alpha-Al2O3 (R-3c), La on Al's site next to La on Al's site, charge -1, spin 1/2, about C1 symmetry, nucleus: Al with 6 O at 1.80 to 2.06 Å, 3.39 Å from the atom with the most spin by DD-PBE0 on HSE06 geometries (remark: the isotropic part lacks core polarization) → isotropic ²⁷Al hyperfine coupling a 33.0 MHz, axial ²⁷Al hyperfine coupling b (A∥ = a + 2b) 1.32 MHz
wurtzite AlN (P6_3mc), Pt on the Al site, charge +2, spin 1/2, about Cs symmetry, nucleus: Al with 4 N at 1.87 to 1.96 Å, 3.25 Å from the atom with the most spin, mean of 2 alike by HSE (remark: the isotropic part lacks core polarization) → isotropic ²⁷Al hyperfine coupling a 4.94 MHz, axial ²⁷Al hyperfine coupling b (A∥ = a + 2b) 0.75 MHz
baddeleyite-type HfO2, Al-Al pair (Al_Hf–Al_Hf), charge -1, spin 1/2, about C1 symmetry, nucleus: Al with 4 O at 1.84 to 1.88 Å, part of the defect, 2.62 Å from the atom with the most spin by r2SCAN on HSE06 geometries (remark: this charge is never the stable one; the isotropic part lacks core polarization) → isotropic ²⁷Al hyperfine coupling a -13.1 MHz, axial ²⁷Al hyperfine coupling b (A∥ = a + 2b) 0.36 MHz